Calculated properties

We ran GGA-PBE on a neutral rhenium-on-tantalum antisite in TaRe [Cmmm] (32-atom supercell, Re-rich conditions) (remark: doubtful: it includes the strain energy of another functional's geometry) and found that its defect formation energy is 0.1 eV.